DFT results

According to DFT (r2SCAN), In₄CdP₄Se (R3m) has a NLO coefficient d_powder of 66.2 pm/V, a max. d_SHG (all polarizations parallel) of 90.9 pm/V and a Miller's rule coefficient Δ of 0.124 pm/V.

At the r2SCAN+rVV10 and r2SCAN level, hexagonal GaS shows a strongest IR peak position of 296 1/cm, a band strength A of the most intense IR absorption of 451 km/mol, a sum of IR intensities of 493 km/mol and a highest polar longitudinal optical phonon frequency of 359 1/cm.

According to r2SCAN + spin-orbit coupling, electrons in AgAlGeSe4 (I-4) has a maximum S²σ/τ at room temperature of 7.2 ×10¹⁰ W/(m K² s), a maximum S²σ/τ at 600 K of 21 ×10¹⁰ W/(m K² s) and a maximum S²σ/τ at 900 K of 32 ×10¹⁰ W/(m K² s).

At the HSE06 + spin-orbit coupling level, electrons in Na(C2H5O2N)(NO3) (Cc) shows a Seebeck coefficient S at T = 900 K and doping concentration 1e+18 cm⁻³ of -769 uV/K, a Seebeck coefficient S at T = 900 K and doping concentration 1e+19 cm⁻³ of -570 uV/K, a Seebeck coefficient S at T = 900 K and doping concentration 1e+20 cm⁻³ of -372 uV/K and a Seebeck coefficient S at T = 900 K and doping concentration 1e+21 cm⁻³ of -170 uV/K.

According to DFT (r2SCAN), Cr2S3 (P21/m) (at 600 K) has a 3rd-order/2nd-order force ratio in percent for thermal displacements with classical statistics of 22, a % of heat-carrying phonon scattering from 4ph processes of 7 and a percent of lattice heat conduction due to interband phonon tunneling of 3.

At the HSE06 + spin-orbit coupling level, mobile electrons in InSbS₃ (Pnma) shows a Seebeck coefficient S at T = 600 K and doping concentration 1e+18 cm⁻³ of -547 uV/K, a Seebeck coefficient S at T = 600 K and doping concentration 1e+19 cm⁻³ of -350 uV/K, a Seebeck coefficient S at T = 600 K and doping concentration 1e+20 cm⁻³ of -162 uV/K and a Seebeck coefficient S at T = 600 K and doping concentration 1e+21 cm⁻³ of -47 uV/K.

At the r2SCAN + spin-orbit coupling level, hole-type charge carriers in Au₂Ba₅O₈ (I4/mmm) shows a maximum S²σ/τ at room temperature of 9.0 ×10¹⁰ W/(m K² s), a maximum S²σ/τ at 600 K of 20 ×10¹⁰ W/(m K² s) and a maximum S²σ/τ at 900 K of 25 ×10¹⁰ W/(m K² s).

According to DFT (r2SCAN), Nd4MnOSe6 (P63mc) (remark: without LO-TO splitting) has a highest optical phonon frequency at Γ of 384 1/cm.

According to DFT (r2SCAN), ordered Cs₀.₇₅Na₀.₂₅Pb (Cmcm) (remark: without LO-TO splitting) has a highest optical phonon frequency at Γ of 189 1/cm.

According to HSE06 + spin-orbit coupling, ThOSe (P4/nmm) has a ni(900 K) of 7.2e+15 cm^-3.

At the DFT (r2SCAN) level, Ge₃Sb₄O₁₂ (I-43d) shows a low-frequency dielectric constant of 10.8.

According to DFT (r2SCAN), double perovskite MoMgSr₂O₆ (P2₁/c) has an rms atomic displacement of strontium per Cartesian direction at 0 K of 0.042 Å, an rms atomic displacement of magnesium per Cartesian direction at 0 K of 0.047 Å, an rms atomic displacement of molybdenum per Cartesian direction at 0 K of 0.031 Å and an rms atomic displacement of oxygen per Cartesian direction at 0 K of 0.060 Å.

According to DFT (r2SCAN), BiNb₃P₆O₂₄ (R3) (remark: signs depend on the cell's orientation) has a Pockels tensor component r33 of 1.73 pm/V, a Pockels tensor component r11 of -0.74 pm/V, a Pockels tensor component r13 of -0.48 pm/V, a Pockels tensor component r22 of -0.43 pm/V, a Pockels tensor component r41 of -0.30 pm/V and a Pockels tensor component r51 of 0.15 pm/V.

At the DFT (r2SCAN) level, GdBi2O4Br (P4/mmm) shows a mean onsite force constant of the gadolinium atoms of 188 N/m, a mean onsite force constant of the bismuth atoms of 205 N/m, a mean onsite force constant of the oxygen atoms of 149 N/m and a mean onsite force constant of the bromine atoms of 34 N/m.

According to DFT (r2SCAN), Zr₆NiCl₁₅ (Im-3m) has an average vibrational frequency of the nickel atoms of 222 1/cm, an average vibrational frequency of the zirconium atoms of 168 1/cm and an average vibrational frequency of the chlorine atoms of 177 1/cm.

At the DFT (r2SCAN) level, EuRbO₂ (R-3m) (calculated at 300 K) shows a lattice thermal conductivity along the a axis within a single 100 nm grain of 6.4 W m-1 K-1, a b-axis lattice thermal conductivity of a single 100 nm grain of 6.4 W m-1 K-1 and a lattice thermal conductivity along the c axis within a single 100 nm grain of 2.8 W m-1 K-1.

According to r2SCAN+rVV10, Sc₂CeRb₂S₆ (C2/m) (calculated at 600 K) has a lattice thermal conductivity along the a axis within a single 100 nm grain of 1.1 W m-1 K-1, a b-axis lattice thermal conductivity of a single 100 nm grain of 1.1 W m-1 K-1 and a lattice thermal conductivity along the c axis within a single 100 nm grain of 0.67 W m-1 K-1.

At the DFT (r2SCAN) level, TiZnTeO₆ (P-31c) shows a constant-volume specific heat capacity at 298 K of 0.488 J/g·K.

At the HSE06 + spin-orbit coupling level, hole-type charge carriers in Sn₂Ti₃O₁₀ (Cmm2) shows a Seebeck coefficient S at T = 900 K and doping concentration 1e+18 cm⁻³ of 705 uV/K, a Seebeck coefficient S at T = 900 K and doping concentration 1e+19 cm⁻³ of 507 uV/K, a Seebeck coefficient S at T = 900 K and doping concentration 1e+20 cm⁻³ of 311 uV/K and a Seebeck coefficient S at T = 900 K and doping concentration 1e+21 cm⁻³ of 134 uV/K.

At the DFT (r2SCAN) level, Dy₂O₂S (P-3m1) (calculated at 300 K) shows a frequency ω at which the normalized cumulative κL reaches 50% of 70 1/cm and a frequency ω at which the normalized cumulative κL reaches 90% of 147 1/cm.

According to r2SCAN + spin-orbit coupling, mobile electrons in rhombohedral Ca₃SiO₅ (R3m) has a Seebeck coefficient S at T = 600 K and doping concentration 1e+18 cm⁻³ of -492 uV/K, a Seebeck coefficient S at T = 600 K and doping concentration 1e+19 cm⁻³ of -296 uV/K and a Seebeck coefficient S at T = 600 K and doping concentration 1e+20 cm⁻³ of -123 uV/K.

According to r2SCAN + spin-orbit coupling, mobile electrons in CdC₂H₃PO₃·H₂O (Pmn2₁) has a maximum S²σ/τ at room temperature of 14 ×10¹⁰ W/(m K² s), a maximum S²σ/τ at 600 K of 27 ×10¹⁰ W/(m K² s) and a maximum S²σ/τ at 900 K of 40 ×10¹⁰ W/(m K² s).

At the DFT (r2SCAN) level, CoW₂B₂ (Immm) shows a percent expansion of the a axis for 1% volume expansion of 0.32, a Δb/b (%) per 1% ΔV/V of 0.34 and a percentage lattice strain Δc/c at 1% volume dilatation of 0.34.

According to r2SCAN+U, Mn₂AsO₅H (Pnnm) has a max. phonon frequency of 3753 1/cm, a first moment of the normalized phonon density of states of 504 1/cm, a TD derived from the average phonon frequency of 967 K, a maximum phonon gap width Δω_max of 2860 1/cm, a zero-point energy (ZPE) of 93.8 meV/atom and a constant-volume specific heat capacity at 298 K of 0.604 J/g·K.